Computed values

- OsGaO4 (space group P21/c), +1% biaxial strain in the (100) plane: PET-MAD-S 1.6 (machine-learned potential) average volume per atom 10.5 Å^3/atom
- orthorhombic Rh₂Ni₃ (space group Immm, #71), +1.5% biaxial strain in the (001) plane: DFT-PBEsol average volume per atom 11.9 Å^3/atom